Computed values

| crystal | space group | method | density ρ [g/cc] | E_hull (compound itself excluded from the hull) [meV atom⁻¹] | cohesive energy E_c [eV per atom] | electronic density of states at the Fermi level N(E_F) [per eV per atom] |
|---|---|---|---|---|---|---|
| CGeTiV | P-3m1, trigonal | r²SCAN | 6.10 | 3 | 5.93 | 0.36 |
| Ti10HgPbSb4 | I422 | r²SCAN | 7.60 | 12 | 4.20 | 0.66 |